First-principles data

Crystal	Symmetry	System	Functional	Remark	Result	experiment
Bi₆ZnO₇(PO₄)₂	No. 5	point defect Oᵢ	r2SCAN with HSE06 band edges	-	(0/2-) defect level above the top of the valence band 1.42 eV; (0/2-) defect level below the bottom of the conduction band 2.63 eV	-
TiO2	I41/amd	Y migration by the vacancy mechanism, anatase, on Ti's site, paired with a vacancy of Ti, charge -5	r²SCAN	The guest and the vacancy have formal charges of one sign, so they may repel, and be kept together only by the definition	migration energy barrier along the [0 1 0] direction 2.14 eV; energy at the top of the highest solute-atom jump 1.75 eV; upper limit of the migration energy for three-dimensional diffusion 2.56 eV	-
SrGeOSe₂	No. 19	-	r²SCAN	-	ΔE_hull 0.0 meV per atom; crystal binding energy relative to isolated atoms 4.36 eV per atom; mass per unit volume 4.45 g/cm³	density = 4.6 g/cm³ (orthorhombic, calculated from X-ray cell)
α-quartz GeO2	P3121	Y on Ge's site	PBE0	Y_Ge can rearrange into a lower defect; the host may rearrange around Y_Ge(+1); the host may rearrange around Y_Ge(+2); a lower state of Y_Ge(+2) may be missing	(2+/+) defect level above the top of the valence band 0.93 eV	-
Ba₄Nb₂O₉	No. 176	-	r²SCAN	-	enthalpy of formation -3.15 eV per atom	-
4H-SiC	No. 186	Cᵢ–Si(C)	HSE	Si_C–C_i(+2) has rearranged away from the named sites	(2+/0) defect level above the top of the valence band 2.24 eV; (2+/0) defect level below the bottom of the conduction band 0.90 eV	-
AsSe2	C2/m	-	r2SCAN+rVV10	-	energy cost of exfoliation per unit area (ΔE_exf) 19.9 meV/Å^2; exfoliation energy per atom 96 meV per atom; monolayer ionization potential 5.16 eV; electron affinity of an isolated layer 4.11 eV	-
Cu₂MgSiTeSe₃	No. 8	point defect N(Te), optimal growth conditions for forming the defect	r2SCAN with HSE06 band edges	-	defect formation energy E^f for a mid-gap Fermi level 2.38 eV	-